Computed values

With optB88-vdW//rev-vdW-DF2, we obtain for the surface reaction AlH(N(CH₃)₂)(ads) → Al(N(CH₃)₂)(ads) + H(ads) on Mo(110) (remark: the same calculation in rev-vdW-DF2 missed its lab check; a bond is so stretched that an adsorbate may be little more than its pieces) an E_TS − E_IS, with the adsorbed reactant as initial state of 0.02 eV. Calculations on the reaction Al(Me-amd)(CH3)2* → Al(CH3)2* + Me-amd* on Rh(111) (Me-amd: N,N'-dimethylacetamidinate) with rev-vdW-DF2 (remark: this method missed its lab check) yield an E_TS − E_IS, with the adsorbed reactant as initial state of 0.33 eV and an E_a,app (from the gas-phase reactant) of -2.17 eV.